DFT results

When InSn (#123) (+2% uniaxial strain along [100]) is calculated with r2SCAN+SOC, the average DOS within approximately ±0.2 eV of the Fermi level is 0.498 states/eV per atom and the average Fermi velocity is 11.64 10⁵ m/s.